{"formula": "ZrSiC2", "sg": "P3m1", "xc": "r2SCAN", "formation energy [eV per atom]": -0.14}
{"formula": "SnGeSe4", "sg": "Cmmm", "xc": "PBE", "formation energy [eV per atom]": -0.02}
{"formula": "In2GaB2Sb5", "sg": "Imm2", "xc": "MACE-MPA-0 (machine-learned potential)", "formation energy [eV per atom]": 0.19}
{"formula": "TaNb3CO3", "sg": "R3m", "xc": "PBEsol", "remark": "doubtful: it includes the strain energy of another functional's geometry", "formation energy [eV per atom]": -1.40}
{"formula": "Cd2HgS2Se", "sg": "P3m1", "xc": "PBE", "formation energy [eV per atom]": -0.50}
{"formula": "HfW2N3", "sg": "I4/mmm", "xc": "r2SCAN+SOC", "formation energy [eV per atom]": -0.46}
{"formula": "KCo3Sn3", "sg": "Pmmn", "xc": "PBE", "formation energy [eV per atom]": 0.16}
{"formula": "Li2I3", "sg": "R-3c", "xc": "r2SCAN", "remark": "doubtful: it includes the strain energy of another functional's geometry", "formation energy [eV per atom]": -1.08}
{"formula": "YInN2", "sg": "P4/mmm", "xc": "r2SCAN", "formation energy [eV per atom]": -0.96}
{"formula": "BaTl2", "sg": "P6/mmm", "xc": "PBEsol", "remark": "doubtful: it relaxed to a cell whose proportions differ from the given one's by over 8%", "formation energy [eV per atom]": -0.38}
{"formula": "Sb4SeS", "sg": "P-3m1", "xc": "PBE+D3(BJ)", "formation energy [eV per atom]": -0.12}
{"formula": "VAsCl", "sg": "Amm2", "xc": "PBE+D3(BJ)", "formation energy [eV per atom]": -0.49}
{"formula": "GeBiSbS4", "sg": "I-4m2", "xc": "PBEsol", "formation energy [eV per atom]": -0.22}
{"formula": "BaEuHg2S4", "sg": "Pmc2_1", "xc": "PBE+U", "formation energy [eV per atom]": -1.38}
{"formula": "Co5Pd", "sg": "Amm2", "xc": "PBEsol", "formation energy [eV per atom]": 0.05}
{"formula": "B2NP", "sg": "P3m1", "xc": "rev-vdW-DF2", "formation energy [eV per atom]": 0.04}
{"formula": "YTlTe2", "sg": "I4/mcm", "xc": "WC", "remark": "doubtful: it includes the strain energy of another functional's geometry", "formation energy [eV per atom]": -0.86}
{"formula": "GaBP2", "sg": "P3m1", "xc": "PBEsol", "formation energy [eV per atom]": -0.15}
{"formula": "SiGe", "sg": "Imm2", "xc": "PBE", "formation energy [eV per atom]": 0.02}
{"formula": "Ag2Sn2C3", "sg": "R3m", "xc": "PBE+D2", "remark": "doubtful: it includes the strain energy of another functional's geometry", "formation energy [eV per atom]": 1.07}
{"formula": "CdZnS2", "sg": "P-6m2", "xc": "SevenNet-0 (machine-learned potential)", "remark": "doubtful: it includes the strain energy of another functional's geometry", "formation energy [eV per atom]": -0.45}
{"formula": "Zr4AlN3", "sg": "P6_3/mmc", "xc": "PBEsol", "formation energy [eV per atom]": -1.61}
{"formula": "Ag9InGeBi", "sg": "P3m1", "xc": "PET-OMAD-S (machine-learned potential)", "formation energy [eV per atom]": 0.04}
{"formula": "Ga2AlSb3", "sg": "P3m1", "case": "P3m1 order with 17% unlike pairs", "xc": "PET-OMAD-S (machine-learned potential)", "formation energy [eV per atom]": -0.12}
{"formula": "Zn3SnTe4", "sg": "P4/mmm", "xc": "PBE", "formation energy [eV per atom]": -0.17}
{"formula": "W2ZrN3", "sg": "Immm", "xc": "PBEsol", "formation energy [eV per atom]": -0.65}
{"formula": "In3Sb2As", "sg": "C222_1", "xc": "PBEsol", "remark": "doubtful: it includes the strain energy of another functional's geometry", "formation energy [eV per atom]": -0.09}
{"formula": "Lu6ZnSnC2", "sg": "P4/mmm", "xc": "WC", "remark": "doubtful: it includes the strain energy of another functional's geometry", "formation energy [eV per atom]": -0.54}
{"formula": "PbZn6S7", "sg": "R3m", "xc": "PBE", "formation energy [eV per atom]": -0.71}
{"formula": "RbAu3O2", "sg": "P-3m1", "xc": "PBE+D3", "remark": "doubtful: it includes the strain energy of another functional's geometry", "formation energy [eV per atom]": -0.21}
{"formula": "CaSrTi2O6", "sg": "Pmm2", "xc": "r2SCAN+rVV10", "remark": "doubtful: it includes the strain energy of another functional's geometry", "formation energy [eV per atom]": -3.48}
{"formula": "β′-NbRu", "xc": "PBEsol", "formation energy [eV per atom]": -0.18}